Simulation summary

amorphous ternary oxide containing indium and zinc in a mole ratio of 1 to 1, Zn atom (bonded to 4 O; to 5 O without the defect; 2.03 Å from the defect) at interstitial H (charge -1; as a hydroxyl; nearest metals Zn at 2.0 Å, In at 2.4 Å, In at 2.7 Å, In at 2.7 Å and In at 3.0 Å) by LAK on r²SCAN geometries (remark: such values missed their lab check; a learned potential made the glass; metals trap two of the electrons, and in HSE06 such forms are almost never as stable as charge +1) -> zinc-67 quadrupolar coupling C_Q 26.8 MHz
Ca-substituted perovskite SrZrO3 (4 Ca on Sr sites per 8 formula units), one stress-free SQS supercell, Pm symmetry, apc ≤ bpc ≤ cpc by PBEsol on r²SCAN+rVV10 geometries (remark: not checked against measurements) -> average strontium Born charge along a 2.41 e, ⟨Z*bb⟩ of Sr 2.54 e, average Born effective charge of Sr along the c axis 2.42 e, average calcium Born charge along a 2.40 e, ⟨Z*bb⟩ of Ca 2.38 e, average Born effective charge of Ca along the c axis 2.58 e
amorphous ternary oxide containing gallium and zinc in a mole ratio of 2 to 1, O atom (bonded to 3 Ga at 1.87 to 1.93 Å) (the higher in coupling of 2 such), defect-free quenched configuration #1 by r²SCAN with semicore states (remark: such values missed their lab check; a learned potential made the glass) -> ¹⁷O quadrupole coupling C_Q (eQV_zz/h) 5.64 MHz
cubic scandium oxide, aluminum replacing scandium, site 8a, first coordination shell 6 × O, average site–O distance 2.12 Å by r2SCAN -> Bader charge of the Al atom in charge state 0 2.59 e
the gas-phase dissociation PdOF⁻ → PdO⁻ + F by ωB97M-V//ωB97X-D3(BJ) (remark: not checked against measurements) -> dissociation energy (T = 0 K) 5.19 eV
the gas-phase dissociative electron attachment e⁻ + GeH2(OMe)2 → GeH(OMe)2 + H⁻ by B2GP-PLYP-D3(BJ)//ωB97X-D3(BJ) (remark: not checked against measurements) -> thermochemical onset at 0 K 2.94 eV
the reaction NiF* → Ni* + F* on Ni/Si-terminated NiSi(111) by optB88-vdW//rev-vdW-DF2 (remark: this method puts whole depositions too far uphill; a bond is so stretched that an adsorbate may be little more than its pieces) -> reaction energy with each species adsorbed separately -0.98 eV
monoclinic hafnium oxide, carbon replacing hafnium, charge state -4, C relaxed off-center, resembling an interstitial–vacancy pair by HSE06 -> distance r(C–Hf) to the 2nd nearest of the Hf atoms adjacent to C or to its site before relaxation 2.21 angstrom, longitudinal force constant between C and the 2nd nearest of the Hf atoms neighboring it or its starting site 10.1 eV/Å², carbon–oxygen separation (3rd closest O atom neighbouring C or its initial position) 2.93 angstrom, C–O bond-stretching force constant (3rd closest O atom among the neighbours of C and of its original site) 1.8 eV/Å², 4th shortest C···O contact distance among O atoms adjacent to C or to its initial position 3.19 angstrom, longitudinal spring constant between carbon and its 4th nearest oxygen atom among the neighbors of its relaxed and initial positions -0.7 eV/Å²
gas-phase reaction Sn(dmamp)2 + NH3 → Sn(NH2)(dmamp) + Hdmamp, dmamp: 1-dimethylamino-2-methyl-2-propoxo by r²SCAN-D4//PBE0-D3(BJ) (remark: not checked against measurements) -> 298 K reaction enthalpy 82.6 kJ mol⁻¹
monoclinic HfO2(001) between TiN(111) electrodes, Ti atom (bonded to 3 N at 2.10 to 2.11 Å and 2 O at 2.25 to 2.26 Å; in the electrode's outer plane) in a stack by r²SCAN ΔSCF (remark: atoms' shifts narrowly missed their lab check; one small model of the interface) -> Ti 2p3/2 XPS peak position in binding energy (EF = 0, calibrated to one measured peak) 454.75 eV, Ti 2p core-level shift relative to the mean binding energy inside the electrode -0.45 eV
(100) 180° domain wall in orthorhombic Pca21 ZrO2, with the tetragonal pattern reversed and the polar layers in register by RPA@r²SCAN on r²SCAN+rVV10 geometries (remark: not checked against measurements; in a short cell, with convergence untested) -> γDW 271 mJ/m², Eb for moving the whole wall by one step via oxygen crossing the cation plane 11.0 mJ/m²
BiRe2O6 [C2/c], r2SCAN structure, axes b < c < a by PBEsol -> Fermi velocity averaged over the Fermi surface 3.49 ×10⁵ m/s
dissociative electron attachment to gas-phase In(NH3) giving In⁻ + NH3 by ωB97M-V//ωB97X-D3(BJ) (remark: not checked against measurements; an atom's spin-orbit lowering may be too small) -> thermochemical onset at 0 K 0.00 eV
cluster of 2 Au atoms on Si(111) terminated by a single H on each top Si atom, best structure found, including reacted configurations by r²SCAN+rVV10 (remark: it reacts with the surface, and a lower structure may well be missing) -> shortest Au-Au distance in the cluster 2.66 angstrom, nearest-neighbour distance to surface H 1.63 angstrom, net Bader charge of the cluster -0.58 e, total Hirshfeld spin moment of the cluster 0.0 μB, metal–support adhesion energy of the whole cluster, with the free cluster held in its adsorbed shape (positive if bound) 2.91 eV
Si–H oxidation in Si(SiH3)(OH)2–H (Si cluster model) by H2O2(aq), alternative path (not the lowest found) via multi-step oxidation, 3 extra explicit waters, 1 M etchant by DLPNO-CCSD(T)/CBS//B3LYP-D4 plus ωB97M-V/SMD solvation (remark: this method missed its lab check) -> ΔG‡(25 °C, largest rise from reactants or any earlier minimum) 123.0 kJ mol⁻¹
O elimination from cyclo[C(CH2CH3)(O)CHCHCHCH]* to give (EtCp)* + O* on Ru(10-15) by RPBE//rev-vdW-DF2 -> barrier height from the adsorbed reactant to the transition state 0.20 eV